Calculated properties

Task: estimate the r2SCAN+D3(BJ) result for Te substituting for Br (site 2 of 5) in CsHf2Br9 (space group P2/c) (1 in 36).
Answer: total spin moment m$_{s}$ of the cell 1 μ_B and largest atomic spin magnetic moment 0.545 μ_B

Q: What does SCAN+rVV10 give for Bi-site Sn (site 2 of 2) in rhombohedral LaScBi₂O₆ (space group R3, #146) (site fraction 1/6)?
A: The total spin moment m$_{s}$ of the cell is 1 μ_B and the largest atomic spin magnetic moment is 0.355 μ_B.

Q: What does DFT (PBEsol) give for Nb substituting for Ti in Cr2TiO4 (space group C2/c) (1 in 4) (remark: doubtful: it relaxed to a cell whose proportions differ from the given one's by over 8%)?
A: The total spin moment m$_{s}$ of the cell is 0.579 μ_B and the largest atomic spin magnetic moment is 2.839 μ_B.

Q: What does DFT (r2SCAN) give for Mn substituting for Si (6-fold site) in BaSi4O9 (space group P-6c2) (1 in 8)?
A: The total spin moment m$_{s}$ of the cell is 3 μ_B and the largest atomic spin magnetic moment is 2.617 μ_B.

Task: estimate the r2SCAN0 result for a Sb atom occupying a S lattice site (next to 1 Pt and 2 Zr) in monoclinic Pt$_{2}$ZrS$_{2}$Se$_{4}$ (space group No. 8) (8.33% Sb).
Answer: total spin moment m$_{s}$ of the cell 1 μ_B and largest atomic spin magnetic moment 0.322 μ_B

Q: What does DFT (PBEsol) give for a neutral Fe self-interstitial in trigonal V$_{2}$FeAg$_{2}$RbO$_{8}$ (space group No. 147) (42-atom cell) (remark: not the ground state)?
A: The total spin moment m$_{s}$ of the cell is 17 μ_B and the largest atomic spin magnetic moment is 3.631 μ_B.

Q: What does r2SCAN+D3(BJ)-ATM give for a Cd atom occupying a Cu lattice site in tetragonal copper aluminum diselenide (space group No. 84) (1 in 8)?
A: The total spin moment m$_{s}$ of the cell is 1 μ_B and the largest atomic spin magnetic moment is 0.281 μ_B.

Task: estimate the mBEEF result for an Ir atom occupying a Ge lattice site in wurtzite-stannite copper zinc germanium sulfide (space group No. 31) (1 in 4).
Answer: total spin moment m$_{s}$ of the cell 0.931 μ_B and largest atomic spin magnetic moment 0.407 μ_B